{"compound": "B8Ca3MgO16", "space_group": "P21, No. 4", "method": "r²SCAN", "net moment [μB/atom]": 0.00}
{"compound": "BiBO3", "space_group": "Cc", "method": "r²SCAN", "net moment [μB/atom]": 0.00}
{"compound": "Au3GdO6", "space_group": "Pmmn, No. 59", "method": "HSE06", "remark": "the magnetic order is undecided", "net moment [μB/atom]": 0.70}
{"compound": "CaLaMoO6Ti", "space_group": "P21, No. 4", "method": "r2SCAN+U", "net moment [μB/atom]": 0.00}